α-cristobalite SiO2(101) with 4.9 single silanols per nm², band of the Si-O stretch of O bonded to Hf and Si (mixed with the rock of CH3 bonded to C; one mode per cell) at the reacting site after the step O-HfCl3* + iPrOH → O-HfCl2(OiPr)* + HCl (earlier: HfCl4 binds at O-H and loses Cl as HCl), 1.6 nm² cell
functional: rev-vdW-DF2
remark: the product may have lower forms
bond length averaged over the stretching bonds: 1.620 Å